| Crystal | Space group | System | Functional | Remark | Result |
|---|---|---|---|---|---|
| NbSi2 | P6222, #180 | Au_Nb | optB86b-vdW on r2SCAN geometries | not checked against measurements | Au impurity formation energy, referenced to bulk Au and bulk Nb 3.40 eV |
| RuSi | Pm-3m, #221 | Zn_Ru, chemical potentials bounded by the elemental phases or spontaneous vacancy formation, competing compounds not considered | DFT (r2SCAN) | not checked against measurements | dissolution energy of Zn from bulk Zn (Ru-rich) 2.42 eV; dissolution energy of Zn from bulk Zn (Si-rich) 2.15 eV |
| Mo3Si | Pm-3n, #223 | Pt_Si, chemical potentials bounded by the elemental phases or spontaneous vacancy formation, competing compounds not considered | DFT (r2SCAN) | not checked against measurements | dissolution energy of Pt from bulk Pt (Mo-rich) -0.47 eV; dissolution energy of Pt from bulk Pt (Si-rich) 0.85 eV |
| ZrC | Fm-3m, #225 | In_Zr | RPBE on r2SCAN geometries | not checked against measurements | In impurity formation energy, referenced to bulk In and bulk Zr 5.96 eV |
| HfC | Fm-3m, #225 | Si_C | RPBE on r2SCAN geometries | not checked against measurements | dissolution energy of Si with bulk Si and diamond as reference states 3.06 eV |
| an extra Ta atom in amorphous Ni55W45 | - | relaxed from the largest voids, mean over sites | PBEsol on r2SCAN geometries | not checked against measurements; a learned potential made the glass | E_sol vs. bulk Ta -0.01 eV; solution energy at the saddle point of the lowest-barrier hop, relative to bulk Ta 2.53 eV |
| Ru2Al3 | I4/mmm, #139 | C bound to the Ru vacancy, C next to 4 Ru and 1 Al, one Al atom moved from its own site to a site of Ru, including the vacancy's formation, C taken from diamond, removed Ru referred to the pure element | DFT (r2SCAN) | not checked against measurements | dissolution energy neglecting zero-point vibrations 3.83 eV |
| NiSi2 | Fm-3m | O trapped at a vacancy of Si, O next to 1 Si and 2 Ni, including the vacancy's formation, O taken from H2O with release of H2, removed Si referred to the pure element | PBEsol on rescaled r2SCAN geometries | not checked against measurements | dissolution energy neglecting zero-point vibrations 2.06 eV; ΔE_sol (with r2SCAN ZPE correction) 1.83 eV |
| Ti2CN | I41/amd, #141 | Cl_i, Cl at its most stable position, relative to Cl2 gas | PBEsol on rescaled r2SCAN geometries | not checked against measurements; the lowest interstitial has a host atom off its site, which may take a high barrier to reach; in the undisturbed crystal it would dissolve less, bind to vacancies much more strongly and perhaps move faster; the small cell strains the interstitial, raising its energy | dissolution energy neglecting zero-point vibrations 5.99 eV; ΔE_sol (with r2SCAN ZPE correction) 6.04 eV |
| HfB2 | P6/mmm, #191 | Cl_i, lowest-energy site, Cl referenced to HCl with H2 as by-product | r2SCAN+rVV10 on rescaled r2SCAN geometries | not checked against measurements | dissolution energy neglecting zero-point vibrations 13.17 eV; ΔE_sol (with r2SCAN ZPE correction) 13.22 eV |
| Ta2N | P-31m, #162 | S_i, lowest-energy site, S kicks out N and occupies its site, S coordinated by 6 Ta and 1 N, host N displaced off-lattice, S referenced to H2S with H2 as by-product | DFT (r2SCAN) | not checked against measurements; the lowest interstitial has a host atom off its site, which may take a high barrier to reach; in the undisturbed crystal it would dissolve less, bind to vacancies more strongly and perhaps move faster | dissolution energy neglecting zero-point vibrations 2.97 eV; ZPE-corrected solution energy 2.92 eV |